reactant complex (RC) for the addition reaction WO2Cl2 + NH3 → W(NH2O)(OH)Cl2 in the gas phase, multiplicity: singlet / PW6B95-D3(BJ)//ωB97X-D3(BJ) (remark: not checked against measurements; strong spin-orbit coupling is left out) / ΔH_298 with respect to the isolated reactants -77.1 kJ mol⁻¹
intermediate in the gas-phase ligand metathesis HfF4 + Al(CH3)3 → Hf(CH3)F3 + Al(CH3)2F, singlet, with both the reactant and the product bonds / r²SCAN-D4//ωB97X-D3(BJ) (remark: not checked against measurements) / ΔH_298 with respect to the isolated reactants -97.3 kJ mol⁻¹
the reactant complex of the gas-phase reaction Ru(tmm)(CO)2 + HOSiH2OSiH2OH → RuH(OSiH2OSiH2OH)(tmm)(CO)2, singlet; second reactant: a molecular model of a pair of neighbouring silanols; surface modeled: silica; tmm: trimethylenemethane / PBE0-D3(BJ)//ωB97X-D3(BJ) (remark: not checked against measurements) / ΔH_298 with respect to the isolated reactants -129.5 kJ mol⁻¹
reactant complex of the gas-phase reaction Ru(chd)(CO)2 + Si(OOH)(OSiH3)3 → RuH(OOSi(OSiH3)3)(chd)(CO)2, singlet; second reactant: a molecular model of a hydroperoxide; surface modeled: silica; chd: 1,3-cyclohexadiene / PBE0-D3(BJ)//ωB97X-D3(BJ) (remark: not checked against measurements) / ΔH_298 with respect to the isolated reactants -129.3 kJ mol⁻¹
reactant complex of the gas-phase abstraction Ru(dmbd)(CO)3 + CH3 → Ru(CH3C(CH2)C(CH2)CH2)(CO)3 + CH4, doublet; dmbd: 2,3-dimethylbutadiene / PW6B95-D3(BJ)//ωB97X-D3(BJ) (remark: not checked against measurements) / ΔH_298 with respect to the isolated reactants -6.3 kJ mol⁻¹
product complex (PC) for the ligand exchange SnCl2(g) + AlH3(g) → SnHCl(g) + AlH2Cl(g), multiplicity: singlet / r²SCAN-D4//ωB97X-D3(BJ) (remark: not checked against measurements) / ΔH_298 with respect to the isolated reactants -168.5 kJ mol⁻¹
the product complex of the gas-phase ligand exchange Cu(dmap)2 + SiH2Cl2 → Cu(dmap)Cl + SiH2ClOCH(CH2N(CH3)2)(CH3), doublet; dmap: 1-dimethylamino-2-propoxide / PW6B95-D3(BJ)//ωB97X-D3(BJ) (remark: not checked against measurements) / ΔH_298 with respect to the isolated reactants -136.4 kJ mol⁻¹
reactant complex of the gas-phase ligand exchange TiCpCl3 + BH3 → TiHCpCl2 + BH2Cl, multiplicity: singlet / r²SCAN-D4//ωB97X-D3(BJ) (remark: not checked against measurements) / ΔH_298 with respect to the isolated reactants -30.4 kJ mol⁻¹
the reactant complex of the gas-phase protolysis IrCl(CO)3 + HCOOH → Ir(HCOO)(CO)3 + HCl, singlet / r²SCAN-D4//ωB97X-D3(BJ) (remark: not checked against measurements) / ΔH_298 with respect to the isolated reactants -32.3 kJ mol⁻¹
pre-reaction complex of the gas-phase ligand exchange MoCl4 + SiH3N(CH3)2 → Mo(N(CH3)2)Cl3 + SiH3Cl, total spin 1 / r²SCAN-D4//ωB97X-D3(BJ) (remark: not checked against measurements) / ΔH_298 with respect to the isolated reactants -74.7 kJ mol⁻¹
product complex of the gas-phase reaction Ru(C2H5)Cp(CO)2 + SiCl(OSiH3)3 → RuCpCl(CO)2 + Si(OSiH3)3(CH2CH3), singlet; second reactant: a molecular model of a chloride; surface modeled: silica / r²SCAN-D4//ωB97X-D3(BJ) (remark: not checked against measurements) / ΔH_298 with respect to the isolated reactants -20.6 kJ mol⁻¹
product complex (PC) for the ligand exchange SnCl2(g) + Al(CH3)3(g) → Sn(CH3)Cl(g) + Al(CH3)2Cl(g), multiplicity: singlet / PBE0-D3(BJ)//ωB97X-D3(BJ) (remark: not checked against measurements) / ΔH_298 with respect to the isolated reactants -141.3 kJ mol⁻¹
entrance-channel complex of the gas-phase HfCl4 + Si(OCH3)(OSiH3)3 → Hf(CH3O)Cl3 + SiCl(OSiH3)3 reaction, singlet; second reactant: a molecular model of a methoxy group; surface modeled: silica / PW6B95-D3(BJ)//ωB97X-D3(BJ) (remark: not checked against measurements) / ΔH_298 with respect to the isolated reactants -104.8 kJ mol⁻¹
intermediate of the gas-phase ligand exchange Ir(acac)(cod) + AlH3 → IrH(cod) + AlH2(acac), singlet, with both the old and the new bonds; acac: acetylacetonate, cod: 1,5-cyclooctadiene / PW6B95-D3(BJ)//ωB97X-D3(BJ) (remark: not checked against measurements) / ΔH_298 with respect to the isolated reactants -167.7 kJ mol⁻¹
initial complex of RhCl(CO)2 with Al(CH3)3 on the gas-phase ligand-exchange pathway to Rh(CH3)(CO)2 + Al(CH3)2Cl, multiplicity: singlet / PBE0-D3(BJ)//ωB97X-D3(BJ) (remark: not checked against measurements) / ΔH_298 with respect to the isolated reactants -132.1 kJ mol⁻¹
the product complex of the gas-phase protolysis CoCp(CO)2 + CH3OH → Co(CH3O)(CO)2 + CpH, singlet / PBE0-D3(BJ)//ωB97X-D3(BJ) (remark: not checked against measurements) / ΔH_298 with respect to the isolated reactants 115.4 kJ mol⁻¹
pre-reaction complex of the gas-phase ligand exchange TaI5 + SiH3N(CH3)2 → Ta(N(CH3)2)I4 + SiH3I, multiplicity: singlet / PBE0-D3(BJ)//ωB97X-D3(BJ) (remark: not checked against measurements) / ΔH_298 with respect to the isolated reactants -51.4 kJ mol⁻¹
initial complex formed between NbCl5 and SiCl2 in the gas phase en route to the insertion product Nb(SiCl3)Cl4, multiplicity: singlet / PBE0-D3(BJ)//ωB97X-D3(BJ) (remark: not checked against measurements) / ΔH_298 with respect to the isolated reactants -52.2 kJ mol⁻¹
reactant complex (RC) of the oxidative addition Ru(C6H6)(g) + H2O(g) → RuH(C6H6)(OH)(g), total spin 1 / r²SCAN-D4//ωB97X-D3(BJ) (ωB97X-V for some structures) (remark: not checked against measurements) / ΔH_298 with respect to the isolated reactants -61.4 kJ mol⁻¹
product complex of the gas-phase reaction Hf(CH3)2Cp2 + SiH(OSiH3)3 → HfH(CH3)2Cp + Si(OSiH3)3(cyclo[CHCHCHCHCH]), singlet; second reactant: a molecular model of a hydride; surface modeled: silica / PBE0-D3(BJ)//ωB97X-D3(BJ) (remark: not checked against measurements) / ΔH_298 with respect to the isolated reactants 102.6 kJ mol⁻¹
reactant complex of the gas-phase reaction Ru(acac)2(CO) + SiH3OH → RuH(OSiH3)(acac)2(CO), singlet; second reactant: a molecular model of a lone silanol, in its smallest model; surface modeled: silica; acac: acetylacetonate / PBE0-D3(BJ)//ωB97X-D3(BJ) (remark: not checked against measurements) / ΔH_298 with respect to the isolated reactants -94.9 kJ mol⁻¹
product complex (PC) for the ligand exchange NbBr5(g) + AlH3(g) → NbHBr4(g) + AlH2Br(g), multiplicity: singlet / r²SCAN-D4//ωB97X-D3(BJ) (remark: not checked against measurements) / ΔH_298 with respect to the isolated reactants -169.1 kJ mol⁻¹
the reactant complex of the gas-phase reaction HfCp2Cl2 + Si(OH)(NH2)3 → Hf(OSi(NH2)3)Cp2Cl + HCl, singlet; second reactant: a molecular model of a silanol on nitride; surface modeled: silicon nitride / PW6B95-D3(BJ)//ωB97X-D3(BJ) (remark: not checked against measurements) / ΔH_298 with respect to the isolated reactants -35.7 kJ mol⁻¹
product complex (PC) for the ligand exchange TiF4(g) + Si2H6(g) → TiHF3(g) + SiH3SiH2F(g), multiplicity: singlet / PW6B95-D3(BJ)//ωB97X-D3(BJ) (remark: not checked against measurements) / ΔH_298 with respect to the isolated reactants 53.2 kJ mol⁻¹